Simulation summary

[DFT-r2SCAN] GaAs (F-43m, cubic), ordered alloy with Ge substituting for 1 of 8 Ga atoms, charge-neutral Ga7GeAs8 cell with F-43m symmetry, sheared on the (111) plane in the [11-2] direction, remaining stresses relaxed to zero: length of the most stretched Ga–As bond at 17.5% shear strain = 2.505 Å, length of the most stretched Ga–As bond at 21% shear strain = 2.514 Å, length of the most stretched Ga–As bond at 24.5% shear strain = 2.525 Å, length of the most stretched Ga–As bond at 28% shear strain = 2.535 Å, length of the most stretched Ga–As bond at 31.5% shear strain = 2.547 Å, length of the most stretched Ga–As bond at 35% shear strain = 2.559 Å